{"formula": "CoSn2O5", "sg": "Cmcm", "xc": "r²SCAN+U", "largest local moment [Bohr magnetons]": 2.56, "saturation magnetic polarisation J_s [T]": 0.00, "ferromagnetic stabilization energy relative to the lowest competing magnetic order [meV per magnetic atom]": -11.2}
{"formula": "ZnFeSi2O6", "sg": "C2/c", "xc": "r²SCAN+U", "enthalpy of formation [eV/atom]": -2.52}
{"formula": "niccolite (nickel arsenide)", "xc": "r²SCAN+rVV10", "enthalpy of formation [eV/atom]": -0.32, "measured": "formation enthalpy = -73.291 kJ/mol (single crystal, 298.15 K)"}
{"formula": "pseudocubic Si3P4", "sg": "P-43m", "xc": "LAK", "volume per atom [Å³/atom]": 19.3}
{"formula": "CrGeSbO6", "sg": "P-421m", "xc": "r²SCAN+U", "largest local moment [Bohr magnetons]": 2.39, "saturation magnetic polarisation J_s [T]": 0.00, "ferromagnetic stabilization energy relative to the lowest competing magnetic order [meV per magnetic atom]": -8}
{"formula": "Cu3MgV4O14", "sg": "P1", "xc": "derived from the RPA on the spins' coupling (on r²SCAN+U's orbitals)", "remark": "too small to rank the orders", "E_FM − E_AFM for the lowest antiparallel configuration (RPA) [meV per magnetic atom]": 4.4}
{"formula": "Sr2BeN2", "sg": "I4/mmm", "case": "(211) slab", "xc": "r2SCAN", "surface energy per unit area [J m⁻²]": 0.82}
{"formula": "Y2SiSe", "sg": "I41/amd", "case": "(101) surface", "xc": "r²SCAN+rVV10", "surface energy per unit area [J m⁻²]": 1.13}
{"formula": "Rb2SiP2", "sg": "Ibam", "xc": "LAK", "net magnetization [μB/atom]": 0.00}
{"formula": "trigonal tellurium", "sg": "P3121", "case": "(02-21) slab", "xc": "r²SCAN+rVV10", "surface energy per unit area [J m⁻²]": 0.29}
{"formula": "double perovskite tricalcium tungstate", "xc": "the RPA on the bulk modulus (on r²SCAN's orbitals)", "bulk modulus in the random-phase approximation [GPa]": 132}
{"formula": "ordered Mg0.25Zn0.75O", "sg": "Pm-3m", "xc": "r2SCAN", "theoretical density [g cm⁻³]": 6.14, "energy above the convex hull of competing phases [meV/atom]": 74, "energy of cohesion [eV/atom]": 4.08}